Q: What does hybrid DFT (HSE06) give for a (11-20) slab of Cu$_{3}$NiCo (about 7 Å thick, with Ir for the outermost Co)?
A: The calculated E$_{gap}$ is 0.00 eV.

Q: What does HSE12s give for ZrScN$_{2}$ (11-20) (R-3m) (6.4 Å film)?
A: The calculated E$_{gap}$ is 0.00 eV.

Q: What does DFT-PBEsol give for Mg$_{6}$Ba$_{2}$Ge$_{3}$ (P-62m)?
A: The calculated E$_{gap}$ is 0.00 eV.

Task: estimate the PBEsol+SOC result for L12 Pt$_{3}$Tm (111) (4.7 Å film).
Answer: calculated E$_{gap}$ 0.00 eV

Task: estimate the hybrid DFT (HSE06) result for Zn$_{2}$Cd$_{3}$Te$_{3}$Se$_{2}$ (Cm).
Answer: calculated E$_{gap}$ 1.52 eV

Q: What does DFT-PBEsol give for Fe$_{2}$AsPSe$_{2}$ (P2$_{1}$)?
A: The calculated E$_{gap}$ is 0.39 eV.

Task: estimate the hybrid DFT (HSE06) result for Cd$_{6}$S$_{2}$Se$_{3}$Te (10-10) (P31m) (6.4 Å film).
Answer: calculated E$_{gap}$ 2.66 eV

Task: estimate the HISS result for Ag$_{6}$Au$_{2}$Mn (P-1).
Answer: calculated E$_{gap}$ 0.00 eV

Task: estimate the HSEsol result for Ag$_{4}$Ti (100) (I4/m) (6.4 Å film).
Answer: calculated E$_{gap}$ 0.00 eV

Q: What does DFT-PBEsol give for Nb$_{4}$O$_{5}$ (001) (P4$_{2}$/nmc) (4.8 Å film)?
A: The calculated E$_{gap}$ is 0.00 eV.

Task: estimate the DFT (r2SCAN) result for Co$_{3}$U$_{2}$Si (P6$_{3}$/mmc).
Answer: calculated E$_{gap}$ 0.00 eV

Q: What does DFT (r2SCAN) give for WTiO$_{4}$ (C2/m)?
A: The calculated E$_{gap}$ is 0.00 eV.

Q: What does DFT (LDA) give for FeTaNbO6 (Cm)?
A: The calculated E$_{gap}$ is 0.00 eV.

Task: estimate the hybrid DFT (HSE06) result for Sc5SeS5 (C2/m).
Answer: calculated E$_{gap}$ 0.00 eV

Q: What does hybrid DFT (HSE06) give for Pd$_{3}$RhAs$_{8}$ (0001) (R-3) (6.9 Å film)?
A: The calculated E$_{gap}$ is 0.00 eV.

Task: estimate the HISS result for Al$_{3}$FeLa$_{3}$Si$_{2}$ (P-62m).
Answer: calculated E$_{gap}$ 0.00 eV